Within PBE, BaHfO6SrTi (space group Pmmm) is found to have a heat of formation of -3.3 eV atom⁻¹.
The (100) surface of orthorhombic MgSiN2 (space group Pna21) (5.3 Å film) was studied in SevenNet-l3i5 (machine-learned potential), where its γ_surf equals 1.8 J/m².
Within PW91, L11 CuNi(10-10) surface (5.7 Å film) (remark: doubtful: it includes the strain energy of another functional's geometry) is found to have a γ_surf of 2.2 J/m².
Within PBEsol, the (010) surface of Zn3STe2 (space group Cm) (18.9 Å film) (remark: doubtful: it includes the strain energy of another functional's geometry) is found to have a γ_surf of 0.3 J/m².